Simulation summary

amorphous gallium-zinc oxide (5:1 Ga:Zn), Ga atom (bonded to 4 O at 1.81 to 1.95 Å), pristine structure from quench run 7; HSE06 on r²SCAN geometries (remark: such values missed their lab check; a learned potential made the glass); gallium-71 quadrupolar coupling C_Q 29.0 MHz
amorphous indium-gallium oxide (1:2 In:Ga), Ga atom (bonded to 4 O at 1.83 to 1.87 Å) (the lower in coupling of 2 such), pristine structure from quench run 7; DFT (r2SCAN) (remark: such values missed their lab check; a learned potential made the glass); gallium-71 quadrupolar coupling C_Q 10.4 MHz; electric field gradient asymmetry parameter 0.84